formula & symmetry & case & functional & density of states within about 0.2 eV of the Fermi energy [states/eV per atom] \\
\hline
ordered Zr0.5Ti0.5Si(010) surface & Pmn21, no. 31 & 6.8 Å slab & DFT-PBE & 0.577 \\